Compound; Symmetry; Case; Functional; Remark; Work function [eV]
Mo2C; -; slab cut parallel to the (11-20) plane, t ≈ 10 Å, outermost Mo atoms replaced with Cr; DFT-r2SCAN; doubtful; 4.21
Ga5Au2; No. 15; (001) surface, 4.9-Å-thick slab; DFT-PBEsol; -; 4.46
Mg3Sc3Pd2Au; -; (10-10) film, about 12 Å thick (on the ordered crystal's own axes); DFT-HSE06; -; 3.53
Ni2VGe; -; slab cut parallel to the (010) plane, ~8 Å thick, indexed on the ordered crystal's axes, outermost Ni replaced by Pd; DFT-HSE06; -; 4.73
In2Pd4La; No. 139; (101) surface, 4.4-Å-thick slab; optB88-vdW; -; 4.53
Ta2Pt; I4/mcm; (100) surface, 12.7 Å film; DFT-PBEsol; -; 4.10
ordered Ti2Ge0.5Si0.5; No. 124; (101) surface, 7.7-Å-thick slab; DFT-r2SCAN; -; 3.61
Zn3Ag4; No. 139; (100) surface, 6.1-Å-thick slab; DFT-HSE06; doubtful: the cells may differ in a second way, such as a distortion that only some of them made, so their differences needn't come from the stated change; 4.13
Sn4AuSb; No. 15; (110) surface, 11.4-Å-thick slab; DFT-r2SCAN; -; 4.08
Ti3B3N; No. 63; (001) surface, 7.5-Å-thick slab; DFT-r2SCAN; -; 3.85
CoTeS; No. 156; two-dimensional crystal, 4 ML; DFT-HSE06; doubtful; 4.94
Cu3Ca2; -; slab cut parallel to the (10-10) plane, t ≈ 11 Å, outermost Ca atoms replaced with Li; DFT-HSE06; -; 3.44